Q: What does AM05 give for copper substituting for magnesium (Cu_Mg) in Mg₂Ga₅ (space group #139) (1 in 12) (remark: doubtful: it includes the strain energy of another functional's geometry)?
A: The energy of substitution is 0.86 eV.

Q: What does DFT-HSE06 give for ZrMoN2 (space group Pnma)?
A: The calculated band gap is 0.00 eV.

Task: estimate the vdW-DF-cx result for TiMnS₄ (space group #12).
Answer: magnetization M 0.48 Bohr magnetons per atom

Q: What does DFT-HSE06 give for the (110) surface plane of Sc₂Ag₃ (space group #139) (4.9 Å film)?
A: The DOS within ~0.2 eV of EF is 0.624 states/eV per atom.